Computed values

1. Ag on Ru's site in amorphous Ru50Ta50, mean over sites: RPBE on r2SCAN geometries (remark: not checked against measurements; a learned potential made the glass; only 1 site gave a value; sites were chosen for an easy hop of the host's atom) binding energy to a neighbouring Ru vacancy (positive if they attract) 0.19 eV, barrier to hop into a neighbouring Ru vacancy 0.58 eV
2. substitutional aluminum on an ruthenium site in a-Ru70Ta30, unweighted average over sites: RPBE on r2SCAN geometries (remark: not checked against measurements; a learned potential made the glass; sites were chosen for an easy hop of the host's atom) binding energy to a neighbouring Ru vacancy (positive if they attract) 0.16 eV, barrier to hop into a neighbouring Ru vacancy 0.20 eV
3. substitutional titanium on an ruthenium site in a-Ru70Ta30, unweighted average over sites: r²SCAN (remark: not checked against measurements; a learned potential made the glass; only 2 sites gave a value; sites were chosen for an easy hop of the host's atom) binding energy to a neighbouring Ru vacancy (positive if they attract) 0.25 eV, barrier to hop into a neighbouring Ru vacancy 0.26 eV
4. substitutional aluminum on an ruthenium site in a-Ru80P20, unweighted average over sites: r²SCAN (remark: not checked against measurements; a learned potential made the glass; sites were chosen for an easy hop of the host's atom) binding energy to a neighbouring Ru vacancy (positive if they attract) 0.15 eV, barrier to hop into a neighbouring Ru vacancy 0.48 eV
5. substitutional tin on an ruthenium site in a-Ru37Ta37N26, unweighted average over sites: PBEsol on r2SCAN geometries (remark: not checked against measurements; a learned potential made the glass; only 1 site gave a value; sites were chosen for an easy hop of the host's atom) binding energy to a neighbouring Ru vacancy (positive if they attract) -0.26 eV
6. V on Ru's site in amorphous Ru50Ta50, mean over sites: RPBE on r2SCAN geometries (remark: not checked against measurements; a learned potential made the glass; only 1 site gave a value; sites were chosen for an easy hop of the host's atom) binding energy to a neighbouring Ru vacancy (positive if they attract) -0.24 eV, barrier to hop into a neighbouring Ru vacancy 0.84 eV